Computed values

We ran PBE+U on tetragonal Gd<sub>2</sub>PdGa<sub>10</sub> (I4/mmm) and found that its a is 4.399 angstrom and its cell length c is 26.38 angstrom. We ran r2SCAN on trigonal TiNbAlC (P-3m1) (P-3m1 ordering, 0% unlike pairs) and found that its a is 3.079 angstrom, its cell length c is 13.86 angstrom, its density is 5.249 g/cm3 and its average distance from each atom to its closest neighbor is 2.329 angstrom. When InAlGa2S6 (Cm) (uniaxially strained by +0.75% along [010]) is calculated with PBEsol, the a is 15.61 angstrom, the lattice constant b is 3.706 angstrom, the cell length c is 7.072 angstrom, the density is 3.931 g/cm3, the average distance from each atom to its closest neighbor is 2.320 angstrom and the shortest Al–X distance (X in the first shell) is 2.381 angstrom. When HfNb2N3 (P-3m1) is calculated with PBEsol, the a is 3.115 angstrom, the cell length c is 7.691 angstrom, the density is 10.44 g/cm3 and the average distance from each atom to its closest neighbor is 2.205 angstrom.